DFT results

clean (110) surface of molybdenum, band of the antisymmetric stretch of H bonded to Mo and Si (mixed with the symmetric stretch of H bonded to Mo and Si; 2 modes per cell) at the reacting site after the step SiH3(NiPr2) → SiH3* + NiPr2*, A_cell = 1.1 nm² | r²SCAN+rVV10 (remark: not checked against measurements; the product may have lower forms) | IR intensity per cell with the field normal to the surface 0.9 km/mol
clean (111) surface of iridium, band of the Ir-H stretch of IrH bonded to 9 Ir (one mode per cell) at the reacting site after the step Pt(MeCp)Me3 → C9H15Pt* + H* (Pt(MeCp)Me3 dissociates at a C-H bond of the ring's methyl), A_cell = 1.0 nm² | PBEsol (remark: not checked against measurements; the product may have lower forms) | IR intensity per cell with the field normal to the surface 0.4 km/mol